Calculated properties

Task: estimate the r2SCAN + spin-orbit coupling result for holes in Ti2FeNiSb2 (titanium iron nickel antimonide) (R3m) (remark: The undoped crystal's own electrons and holes change the coefficient by 10 μV/K or more up to 10¹⁹ per cm³ at 900 K, and the second set's often at heavier doping and lower temperature too. Those values hang on the gap, and on giving electrons and holes the same relaxation time. HSE06 gives these bands a gap of 1.50 eV).
Answer: Seebeck coefficient at 300 K (doping 1e+18 per cm³) 627 μV/K, Seebeck coefficient at 300 K (doping 1e+19 per cm³) 430 μV/K, Seebeck coefficient at 300 K (doping 1e+20 per cm³) 239 μV/K and Seebeck coefficient at 300 K (doping 1e+21 per cm³) 99 μV/K

Task: estimate the r2SCAN + spin-orbit coupling result for holes in ordered CdSnAs1.5P0.5 (C2) (remark: The undoped crystal's own electrons and holes change the coefficient by 10 μV/K or more up to 10¹⁸ per cm³ at 300 K, up to 10¹⁹ at 600 K and up to 10¹⁹ at 900 K, and the second set's often at heavier doping and lower temperature too. Those values, of which some even have their sign reversed, hang on the gap, and on giving electrons and holes the same relaxation time. r2SCAN usually makes a gap too narrow. HSE06 gives these bands a gap of 0.50 eV).
Answer: Seebeck coefficient at 300 K (doping 1e+18 per cm³) 374 μV/K, Seebeck coefficient at 300 K (doping 1e+19 per cm³) 223 μV/K, Seebeck coefficient at 300 K (doping 1e+20 per cm³) 108 μV/K and Seebeck coefficient at 300 K (doping 1e+21 per cm³) 43 μV/K

Task: estimate the r2SCAN + spin-orbit coupling result for negative charge carriers (e⁻) in Al1 Ga1 Mg1 Se1 Te3 (P1).
Answer: Seebeck coefficient at 300 K (doping 1e+18 per cm³) -378 μV/K, Seebeck coefficient at 300 K (doping 1e+19 per cm³) -191 μV/K, Seebeck coefficient at 300 K (doping 1e+20 per cm³) -75 μV/K and Seebeck coefficient at 300 K (doping 1e+21 per cm³) -35 μV/K

Q: What does r2SCAN + spin-orbit coupling give for electrons in Ag3Ga(PO4)2 (C2/m)?
A: The Seebeck coefficient at 300 K (doping 1e+18 per cm³) is -406 μV/K, the Seebeck coefficient at 300 K (doping 1e+19 per cm³) is -215 μV/K and the Seebeck coefficient at 300 K (doping 1e+20 per cm³) is -70 μV/K.

Task: estimate the HSE06 + spin-orbit coupling result for electrons in Al2MoO6 (P42/mnm).
Answer: Seebeck coefficient at 300 K (doping 1e+18 per cm³) -518 μV/K, Seebeck coefficient at 300 K (doping 1e+19 per cm³) -321 μV/K, Seebeck coefficient at 300 K (doping 1e+20 per cm³) -140 μV/K and Seebeck coefficient at 300 K (doping 1e+21 per cm³) -41 μV/K

Task: estimate the HSE06 + spin-orbit coupling result for negative charge carriers (e⁻) in O6 Sn1 Te1 Zn1 (P321).
Answer: Seebeck coefficient at 300 K (doping 1e+18 per cm³) -328 μV/K, Seebeck coefficient at 300 K (doping 1e+19 per cm³) -148 μV/K and Seebeck coefficient at 300 K (doping 1e+20 per cm³) -39 μV/K

Task: estimate the r2SCAN + spin-orbit coupling result for holes in orthorhombic samarium(III) fluoride (remark: The holes are so heavy that they may hop rather than move in bands, which the calculation assumes).
Answer: Seebeck coefficient at 300 K (doping 1e+18 per cm³) 838 μV/K, Seebeck coefficient at 300 K (doping 1e+19 per cm³) 639 μV/K, Seebeck coefficient at 300 K (doping 1e+20 per cm³) 441 μV/K and Seebeck coefficient at 300 K (doping 1e+21 per cm³) 244 μV/K

Task: estimate the r2SCAN + spin-orbit coupling result for electrons in Rb2SeCl6 (Fm-3m).
Answer: Seebeck coefficient at 300 K (doping 1e+18 per cm³) -537 μV/K, Seebeck coefficient at 300 K (doping 1e+19 per cm³) -340 μV/K, Seebeck coefficient at 300 K (doping 1e+20 per cm³) -158 μV/K and Seebeck coefficient at 300 K (doping 1e+21 per cm³) -43 μV/K

Q: What does r2SCAN + spin-orbit coupling give for holes in cubic Rb2KInF6?
A: The Seebeck coefficient at 300 K (doping 1e+18 per cm³) is 807 μV/K, the Seebeck coefficient at 300 K (doping 1e+19 per cm³) is 609 μV/K, the Seebeck coefficient at 300 K (doping 1e+20 per cm³) is 410 μV/K and the Seebeck coefficient at 300 K (doping 1e+21 per cm³) is 211 μV/K.

Q: What does HSE06 + spin-orbit coupling give for holes in Ca2MgAsP (Cmc21)?
A: The Seebeck coefficient at 300 K (doping 1e+18 per cm³) is 519 μV/K, the Seebeck coefficient at 300 K (doping 1e+19 per cm³) is 325 μV/K, the Seebeck coefficient at 300 K (doping 1e+20 per cm³) is 156 μV/K and the Seebeck coefficient at 300 K (doping 1e+21 per cm³) is 58 μV/K.

Task: estimate the HSE06 hybrid DFT result for negative charge carriers (e⁻) in NaSmS2 (sodium samarium sulfide) (R-3m).
Answer: Seebeck coefficient at 300 K (doping 1e+18 per cm³) -526 μV/K, Seebeck coefficient at 300 K (doping 1e+19 per cm³) -330 μV/K, Seebeck coefficient at 300 K (doping 1e+20 per cm³) -149 μV/K and Seebeck coefficient at 300 K (doping 1e+21 per cm³) -40 μV/K

Task: estimate the r2SCAN + spin-orbit coupling result for holes in O8 Sr1 Te3 (P42/m).
Answer: Seebeck coefficient at 300 K (doping 1e+18 per cm³) 638 μV/K, Seebeck coefficient at 300 K (doping 1e+19 per cm³) 440 μV/K, Seebeck coefficient at 300 K (doping 1e+20 per cm³) 246 μV/K and Seebeck coefficient at 300 K (doping 1e+21 per cm³) 74 μV/K